{"formula": "EuAu2Si2 (101)", "sg": "No. 139", "case": "terminated by a half layer of Eu over Au", "xc": "r²SCAN", "directionally averaged tensile surface stress [N/m]": 1.2}
{"formula": "SrGaSn (10-14)", "sg": "No. 194", "case": "terminated by Ga over Sn", "xc": "r²SCAN", "directionally averaged tensile surface stress [N/m]": 0.9}
{"formula": "TmCd2 (10-10)", "sg": "No. 191", "case": "terminated by Cd over Tm", "xc": "r²SCAN", "directionally averaged tensile surface stress [N/m]": 1.9}
{"formula": "Ba8IrO2 (001)", "sg": "No. 12", "case": "terminated by O over Ba", "xc": "r2SCAN+rVV10", "directionally averaged tensile surface stress [N/m]": -0.1}
{"formula": "TmPtSi", "sg": "Pnma", "case": "(100) surface, ending in half a plane of Tm over Si, Pt, Pt, Si and 2 Tm", "xc": "r²SCAN", "directionally averaged tensile surface stress [N/m]": 1.1}
{"formula": "Fe2Ni (010)", "sg": "No. 63", "case": "terminated by FeNi over 2 Fe", "xc": "r²SCAN", "directionally averaged tensile surface stress [N/m]": 2.9}
{"formula": "HfVGe", "sg": "I4/mmm", "case": "(103) surface, ending in half a plane of V over Ge", "xc": "r²SCAN", "directionally averaged tensile surface stress [N/m]": 2.0}
{"formula": "Zr3AlC2 MAX phase (10-10)", "case": "terminated by a half layer of ZrAl over ZrC", "xc": "r²SCAN", "directionally averaged tensile surface stress [N/m]": 0.1}
{"formula": "FeCo2B (110)", "sg": "No. 62", "case": "terminated by CoB over FeCo", "xc": "r²SCAN", "directionally averaged tensile surface stress [N/m]": 2.4}
{"formula": "LaAu (100)", "sg": "No. 62", "case": "terminated by La over Au", "xc": "r²SCAN", "directionally averaged tensile surface stress [N/m]": 0.9}
{"formula": "Bi2Se3 (bismuth selenide)", "sg": "No. 12", "case": "(40-1) surface, terminated by Se over Bi, Se, Bi and Se", "xc": "r2SCAN+rVV10", "directionally averaged tensile surface stress [N/m]": 0.2}
{"formula": "KCd4As3 (0001)", "sg": "No. 166", "case": "terminated by a half layer of K over As", "xc": "r2SCAN+rVV10", "directionally averaged tensile surface stress [N/m]": -0.1}